Simulation summary

Within r2SCAN+rVV10, Al2Cr2Se5 (space group R-3m, No. 166) (remark: the magnetic order is undecided) is found to have a magnetic moment of 0.00 μ_B/atom. Within r2SCANh, RbHfAsS (space group R3m) is found to have a magnetic moment of 0.00 μ_B/atom. FeNi2Cu (space group P4/mmm, No. 123) was studied in DFT-r2SCAN, where its magnetic moment equals 1.14 μ_B/atom. FeOF (space group Pnma, No. 62) was studied in r2SCAN+U, where its magnetic moment equals 0.00 μ_B/atom. Within DFT-r2SCAN, LuNi4As2 (space group P42/mnm, No. 136) is found to have a magnetic moment of 0.00 μ_B/atom. Si5O(AsO4)6 (space group R-3) was studied in r2SCAN+rVV10, where its magnetic moment equals 0.00 μ_B/atom. AcB6 (space group P-6m2, No. 187) was studied in DFT-r2SCAN (remark: the magnetic order is undecided), where its magnetic moment equals 0.05 μ_B/atom. MgAl2SiC3 (space group Pmmn, No. 59) was studied in DFT-r2SCAN, where its magnetic moment equals 0.00 μ_B/atom. Within DFT-r2SCAN, In2HfO5 (space group Pnma) is found to have a magnetic moment of 0.00 μ_B/atom. Mg2In2Sn2O9 (space group P-3c1, No. 165) was studied in DFT-r2SCAN, where its magnetic moment equals 0.00 μ_B/atom. Within DFT-r2SCAN, BaSrCa4Ru8Si8 (space group P-42m, No. 111) is found to have a magnetic moment of 0.00 μ_B/atom. Within DFT-r2SCAN, Ca7Pb2Ge7F48 (space group P1, No. 1) is found to have a magnetic moment of 0.00 μ_B/atom. Within DFT-r2SCAN, W3Ge (space group P4/nmm, No. 129) is found to have a magnetic moment of 0.00 μ_B/atom. Within DFT-r2SCAN, Ti4VCrC6 (space group P2/m, No. 10) is found to have a magnetic moment of 0.00 μ_B/atom. beta-SbO2 was studied in r2SCAN+rVV10, where its magnetic moment equals 0.00 μ_B/atom. Within DFT-r2SCAN, GdZn7TiV15O48 (space group P1, No. 1) (remark: the magnetic order is undecided) is found to have a magnetic moment of 0.10 μ_B/atom. Within DFT-r2SCAN, Al24SnGe4TcO48 (space group C2, No. 5) (remark: the magnetic order is undecided) is found to have a magnetic moment of 0.04 μ_B/atom. TlBaSn2N2 (space group P-3m1) was studied in r2SCAN+rVV10, where its magnetic moment equals 0.00 μ_B/atom. Within r2SCAN+D4, LaSbSe4 (space group P21/m, No. 11) is found to have a magnetic moment of 0.00 μ_B/atom. Li4Ca3Si2N6 (space group C2/m, No. 12) was studied in r2SCAN+rVV10, where its magnetic moment equals 0.00 μ_B/atom. Ba2LaBiO6 (space group P21/c, No. 14) was studied in DFT-r2SCAN, where its magnetic moment equals 0.00 μ_B/atom. Within DFT-r2SCAN, CaHf8Zr12Nb6N27 (space group Fm-3m, No. 225) is found to have a magnetic moment of 0.00 μ_B/atom. KNaSrTaO4F (space group P21/c, No. 14) was studied in DFT-r2SCAN, where its magnetic moment equals 0.00 μ_B/atom. Within r2SCAN+rVV10, Hf7Se12S2 (space group P-3, No. 147) is found to have a magnetic moment of 0.00 μ_B/atom.